Calculated properties

At the r2SCAN+SOC level, the Ta_Ru defect in Ru2Al3 (I4/mmm, #139) (substituted fraction x = 1/10) (remark: doubtful: it includes the strain energy of another functional's geometry) shows a substitution energy of 1.90 eV. According to r²SCAN, the Fe_Nb defect in NbSi4C5 (P3m1, #156) (substituted fraction x = 1/7) has a substitution energy of -0.28 eV. According to GAM, the Cl_S defect (next to 1 Li) in Li2ThTl2S4 (C2/m, #12) (substituted fraction x = 1/16) (remark: doubtful: it includes the strain energy of another functional's geometry) has a substitution energy of 0.26 eV. According to PBEsol, the W_Hg defect in zinc-blende mercuric selenide (F-43m, #216) (substituted fraction x = 1/16) has a substitution energy of 2.49 eV. At the optB86b-vdW level, Pb substituting for Pt in Pt2Si (I4/mmm) (1 in 16) (remark: doubtful: it includes the strain energy of another functional's geometry) shows a substitution energy of 3.93 eV. At the r2SCAN+SOC level, the Lu_Sc defect in LaScP (I4/mmm, #139) (substituted fraction x = 1/10) (remark: doubtful: it includes the strain energy of another functional's geometry) shows a substitution energy of 0.28 eV. According to HSE06, the Li_Pt defect (next to 3 Pt and 3 Te) in Pt2Te3 (C2/m, #12) (substituted fraction x = 1/12) (remark: doubtful: it includes the strain energy of another functional's geometry) has a substitution energy of 1.00 eV. According to PBEsol, Sn substituting for Bi in FeBi2 (I4/mcm) (1 in 16) has a substitution energy of -0.40 eV. According to rev-vdW-DF2, the Ag_Pt defect (next to 3 Ca, 3 In, 1 La and 4 Pt) in CaLaPt4In2 (P-6m2, #187) (substituted fraction x = 1/16) (remark: doubtful: it includes the strain energy of another functional's geometry) has a substitution energy of 0.90 eV. At the r2SCAN+D3(BJ) level, the Se_O defect in bismuth oxytelluride (I4/mmm, #139) (substituted fraction x = 1/10) shows a substitution energy of 3.17 eV. At the rSCAN level, the Sb_Te defect in Cd2HgSe2Te (P3m1, #156) (substituted fraction x = 1/4) (remark: doubtful: it includes the strain energy of another functional's geometry) shows a substitution energy of 0.98 eV. At the r²SCAN level, Sr substituting for Ba (5-fold site) in Ba5Al5Si (P-6m2) (1 in 15) shows a substitution energy of -0.02 eV. According to vdW-DF2, In substituting for Si (site 8 of 8) in Hf3W2Ti3Si8 (Pm) (1 in 16) (remark: doubtful: it includes the strain energy of another functional's geometry) has a substitution energy of 1.34 eV. At the PET-OMAD-S (machine-learned potential) level, the Ru_Ta defect in ditantalum silicide (I4/mcm, #140) (substituted fraction x = 1/16) shows a substitution energy of 0.41 eV. According to HSE06, the Pd_Fe defect (4-fold site) in Fe5B2Si (Fmmm, #69) (substituted fraction x = 1/20) (remark: doubtful) has a substitution energy of 0.88 eV. At the r2SCAN+D3(BJ) level, Cl substituting for Se (site 2 of 5) in TaSn4Se10 (P-3m1) (1 in 30) shows a substitution energy of -0.63 eV. According to PBEsol, the Cu_Ni defect in NiBiTe (Pmn21, #31) (substituted fraction x = 1/8) has a substitution energy of 0.52 eV. According to HSE06, Fe substituting for Cu in TaNb4Cu4Si4 (I4/m) (1 in 8) has a substitution energy of 0.42 eV. At the PET-OMAD-S+D3(BJ) (machine-learned potential) level, the Ga_In defect (site 3 of 3) in InAlSb2 (Pm, #6) (substituted fraction x = 1/12) shows a substitution energy of -0.13 eV. At the vdW-DF level, Pb substituting for Al in TiNb2Ru4Al (R-3m) (1 in 4) (remark: doubtful: it includes the strain energy of another functional's geometry) shows a substitution energy of 3.61 eV. According to BEEF-vdW, the Ag_Au defect (4-fold site) in BaAu2GaSi (Cmme, #67) (substituted fraction x = 1/12) (remark: doubtful: it includes the strain energy of another functional's geometry) has a substitution energy of 0.47 eV. According to MACE-MPA-0+D3(BJ) (machine-learned potential), the N_C defect (site 4 of 5) in germanium carbide (P3m1, #156) (substituted fraction x = 1/15) has a substitution energy of -0.37 eV. At the PBEsol level, the Co_Mn defect in LaMnAl3 (R-3m, #166) (substituted fraction x = 1/7) shows a substitution energy of -0.71 eV. According to rMS-RPBEl, the Si_Al defect (next to 3 P and 1 Sb) in Al5PAsSb3 (R3m, #160) (substituted fraction x = 1/20) (remark: doubtful: it includes the strain energy of another functional's geometry) has a substitution energy of 1.98 eV. At the rVV10 level, the As_S defect (site 1 of 2) in SnPtS2Te2 (P3m1, #156) (substituted fraction x = 1/8) shows a substitution energy of 0.84 eV. According to r2SCAN+rVV10, the Pt_Ir defect in Ca2IrRh3 (R-3m, #166) (substituted fraction x = 1/4) (remark: doubtful: it includes the strain energy of another functional's geometry) has a substitution energy of -0.96 eV. According to rMS-RPBEl, the Y_Au defect in A15 V3Au (substituted fraction x = 1/8) (remark: doubtful: it includes the strain energy of another functional's geometry) has a substitution energy of 3.29 eV. At the PET-MAD-S 1.6 (machine-learned potential) level, Al substituting for Ta in TaSi2 (P3112) (1 in 9) shows a substitution energy of 2.94 eV. At the MACE-MPA-0 (machine-learned potential) level, the Ga_Ge defect (site 2 of 2) in SnGe2Si5 (Pmm2, #25) (substituted fraction x = 1/8) shows a substitution energy of 0.25 eV. At the WC level, the Ta_Pt defect in platinum ditelluride (P-3m1, #164) (substituted fraction x = 1/9) (remark: doubtful: it includes the strain energy of another functional's geometry) shows a substitution energy of 1.43 eV. At the r²SCAN level, the Sn_Ga defect (site 5 of 5) in Ga5Al2Sb7 (Cm, #8) (substituted fraction x = 1/15) (remark: doubtful: it includes the strain energy of another functional's geometry) shows a substitution energy of 1.06 eV. According to rev-vdW-DF2, the Y_La defect in La2Ni9Si (Cmmm, #65) (substituted fraction x = 1/6) (remark: doubtful: it includes the strain energy of another functional's geometry) has a substitution energy of -0.50 eV.